Computed values

tetragonal IrPt2Al3 (space group I4/mmm, No. 139), neutral antisite Ir on the Pt sublattice (next to 8 Al and 4 Ir), relative to the pure elements, supercell of 24 atoms by rev-vdW-DF2 (remark: doubtful: it includes the strain energy of another functional's geometry) => defect formation enthalpy ΔH_f 0.14 eV
Ca2ScRh7P3 (space group I-4m2), neutral P vacancy (4-fold site), 26-atom cell, from the pure elements by PBEsol => defect formation enthalpy ΔH_f 3.06 eV
hexagonal Li2IrSi3 (space group P63/mmc, No. 194), neutral interstitial N atom, relative to the pure elements, supercell of 36 atoms by r2SCAN => defect formation enthalpy ΔH_f 0.34 eV
triclinic ordered Cd0.125Zn0.875S0.75Se0.25 (space group P1, No. 1), neutral Zn vacancy defect (site 7 of 7), relative to the pure elements, supercell of 32 atoms by r2SCAN => defect formation enthalpy ΔH_f 4.37 eV
tetragonal La2IrAu3Ga4 (space group P-4m2, No. 115), neutral Ga vacancy defect (site 1 of 3), relative to the pure elements, supercell of 30 atoms by r2SCAN+rVV10 => defect formation enthalpy ΔH_f 1.54 eV
orthorhombic Bi3InS6 (space group Cmc21, No. 36), neutral Bi vacancy defect (site 1 of 2), relative to the pure elements, supercell of 40 atoms by r2SCAN => defect formation enthalpy ΔH_f 3.86 eV
rhombohedral Mg4RhPd2Ag (space group R-3m, No. 166), neutral Pd vacancy defect, relative to the pure elements, supercell of 32 atoms by LDA (remark: doubtful: it includes the strain energy of another functional's geometry) => defect formation enthalpy ΔH_f 1.78 eV
orthorhombic ordered Sn0.5Si3.5Ge3C (space group Imm2, No. 44), neutral antisite Sn on the Si sublattice (next to 4 Ge), relative to the pure elements, supercell of 32 atoms by BEEF-vdW (remark: doubtful: it includes the strain energy of another functional's geometry) => defect formation enthalpy ΔH_f 1.51 eV